- freestanding (-111)-oriented monoclinic HfO2 (P21/c) thin film with a thickness of 6 cation layers, bare, doped with 1 Al for Hf and 1 interstitial H per 44 Å² cell, dopants in the second cation layer: LDA on r2SCAN+rVV10 geometries (remark: not checked against measurements) Al solution energy with α-Al2O3 and H2O as reactants and monoclinic HfO2 as product 0.724 eV per Al, change in vacuum-level offset upon doping (face nearer the dopants minus far face) 0.16 eV
- a free-standing (100) film of 6 cation layers cut from polar orthorhombic (Pca21) ZrO2, polar axis c, 1×2 cell, bare, doped with 2 Al for Zr and 1 O vacancy per 51 Å² cell, dopants in the outermost cation layer: LDA on r2SCAN+rVV10 geometries (remark: not checked against measurements) solution energy relative to corundum and monoclinic ZrO2 0.074 eV per Al, change in vacuum-level offset upon doping (face nearer the dopants minus far face) 0.47 eV